Calculated properties

| crystal | symmetry | theory | result |
|---|---|---|---|
| monoclinic NaAgP2O6 | #15 | DFT (r2SCAN) | effective mass of electrons at an angle of 15° to the normal of the (100) plane 0.49 m0; me* along b 0.55 m0; electron effective mass at 15° from the c axis 0.61 m0 |
| orthorhombic Sr4SbS2 | #63 | r²SCAN+rVV10 | hole effective mass along the c axis 3.9 m0; hole effective mass along the b axis 8.2 m0; m*h,a 17 m0 |
| monoclinic Ta3NbW | #12 | DFT (r2SCAN) | plasma energy 6.30 eV; square root of the mean-square Fermi velocity 4.99 ×10⁵ m/s; electrical resistivity times electron MFP 6.68 ×10⁻¹⁶ Ω m²; plasma frequency along the direction where it is lowest 6.16 eV; Drude plasma energy (maximum over directions) 6.50 eV; ρ × λ (best axis) 6.45 ×10⁻¹⁶ Ω m² |
| monoclinic RbTlGe2F6 | #15 | DFT (r2SCAN) | mean net atomic charge of Rb from Bader analysis 0.92 e; mean net atomic charge of Tl from Bader analysis 0.85 e; mean net atomic charge of Ge from Bader analysis 1.46 e; mean net atomic charge of F from Bader analysis -0.78 e |
| tetragonal Tl4Cu3F10 | #139 | hybrid DFT (HSE06) | calculated energy gap for one spin direction 4.55 eV |
| rhombohedral CeCoF6 | #166 | r²SCAN+U | energy above the ground-state hull 48 meV per atom; mass per unit volume 3.54 g/cm3 |
| tetragonal La2NiPdN | #123 | DFT (r2SCAN) | ε1 at 633 nm 1.9; imaginary dielectric function ε2(633 nm) 20 |
| Ac2SeSF2 | P-3m1 | DFT (r2SCAN) | abs(CQ) for S 0.964 MHz; position of the highest-frequency peak in the sulfur NQR spectrum 0.482 MHz; fluorine electric field gradient (Vzz) -3.70 ×10²¹ V/m²; quadrupole asymmetry parameter for fluorine 0.00 |
| YbPo | Fm-3m | r²SCAN+rVV10 | calculated band-gap energy (incl. SOC) 0.00 eV |
| monoclinic C18H18O6Zn | #5 | r²SCAN+rVV10 shifted to the HSE06 gap | RI (long-wavelength limit) 1.83; electronic dielectric constant 3.35; real refractive index (589 nm) 1.91; Δn (long-wavelength limit) 0.065; Δn at 589 nm 0.110; Abbe value 12 |
| rhombohedral Ca2Mg2Ni15 | #166 | r²SCAN with spin–orbit coupling | MAE per unit volume 0.92 MJ/m³; magnetic anisotropy energy (MAE) 0.093 meV per magnetic atom; μ₀H_a 6.7 T; κ (magnetic hardness) 3.14; upper limit of the energy product 23 kJ/m³; spin magnetisation 0.34 T |
| AgCrTiS4 | Cm | hybrid DFT (HSE06) | calculated direct gap Eg^dir 1.03 eV |
| SrMg3SiN4 | I41/a | DFT (r2SCAN) | calculated direct gap Eg^dir 3.49 eV |
| triclinic Pd8CuAu3 | #1 | DFT (r2SCAN) | Pd 4d PDOS per atom integrated over occupied states 9.3; Pd 4d-band center vs. EF (occupied states) -2.27 eV; Cu 3d PDOS per atom integrated over occupied states 9.8; Cu 3d-band center vs. EF (occupied states) -1.83 eV; Au 5d PDOS per atom integrated over occupied states 9.7; Au 5d-band center vs. EF (occupied states) -4.05 eV |
| tetragonal KTlH2Cl4 | #97 | DFT (r2SCAN) | energy separation ΔE to the next valence band 0.96 eV |
| orthorhombic BaCu2SnTe4 | #23 | r²SCAN+rVV10 | calculated band-gap energy (incl. SOC) 0.06 eV |
| LiBa2EuCu4O8 | Amm2 | hybrid DFT (HSE06) | calculated energy gap 0.00 eV |
| monoclinic KRhHfS3 | #11 | DFT (r2SCAN) | imaginary part of the interband dielectric function at 3 eV 7.0; imaginary part of the interband dielectric function at 5 eV 3.9 |
| tetragonal MgAg4Al2 | #139 | DFT (r2SCAN) | DOS at EF 0.24 per eV per atom |
| orthorhombic PbCuScS3 | #63 | DFT (r2SCAN) | atomic volume 20.0 A^3/atom |
| tetragonal Sr2Rh4AgSn3 | #115 | DFT (r2SCAN) | imaginary part of the interband dielectric function at 0.5 eV 65; imaginary part of the interband dielectric function at 0.75 eV 56; imaginary part of the interband dielectric function at 1 eV 35; imaginary part of the interband dielectric function at 1.25 eV 29; imaginary part of the interband dielectric function at 1.5 eV 19; imaginary part of the interband dielectric function at 2 eV 15 |
| orthorhombic CsCdP3O9 | #62 | DFT (r2SCAN) | me* along b 0.51 m0; electron effective mass along c 0.52 m0; electron m* (∥ a) 0.57 m0 |
| C32H26O8 | P-1 | r²SCAN+rVV10 | electron m* (∥ a) 1.2 m0 |
| stannite Ag2ZnSnTe4 | - | r²SCAN+rVV10 | 400–700 nm absorption cross section per volume of a sphere in water in the small-particle limit 6.9 μm²/μm³; 700–1350 nm absorption cross section per volume of a sphere in water in the small-particle limit 3.6 μm²/μm³ |
| orthorhombic Ti2NbAl3 | #65 | DFT (r2SCAN) | mean interband ε″ (800–2500 nm) 32 |
| tetragonal Ca2AgSn5 | #121 | DFT (r2SCAN) | calcium electric field gradient (Vzz) -0.56 ×10²¹ V/m²; quadrupole asymmetry parameter for calcium 0.70; abs(CQ) for Ca 0.551 MHz; position of the highest-frequency peak in the calcium NQR spectrum 0.112 MHz; silver electric field gradient (Vzz) -4.00 ×10²¹ V/m²; quadrupole asymmetry parameter for silver 0.00 |
| monoclinic C4H6ClN3O4 | #14 | r²SCAN+rVV10 | energy separation ΔE to the next valence band 0.00 eV |
| hexagonal Ti3Pt3Al2 | #193 | DFT (r2SCAN) | imaginary part of the interband dielectric function at 3 eV 14; imaginary part of the interband dielectric function at 5 eV 12 |
| Fe2HBr8 | C2/m | r²SCAN+U+rVV10 | mean net atomic charge of Fe from Bader analysis 1.39 e; mean net atomic charge of H from Bader analysis 0.28 e; mean net atomic charge of Br from Bader analysis -0.38 e |
| monoclinic Eu2Pt2In | #15 | DFT (r2SCAN) | modulus of rigidity (G) 29.4 GPa; Young's modulus 78.2 GPa; Poisson's coefficient ν 0.33; mass per unit volume 11.3 g/cm3; bulk modulus under hydrostatic loading 76.2 GPa; universal elastic anisotropy index 0.13 |
| triclinic CuH2C10O4F12 | #2 | hybrid DFT (HSE06) | calculated direct gap Eg^dir 3.78 eV |
| trigonal Ti3ZnCN | #164 | DFT (r2SCAN) | unscreened free-carrier plasma energy ħω_p 2.91 eV; minimum Drude plasma frequency over polarization directions 1.38 eV; lowest plasmon energy ħω_pl 12.94 eV; solar absorptance of an opaque sample 44 %; T_vis of a 10 nm film 26 %; width of the hyperbolic frequency range 0.00 eV |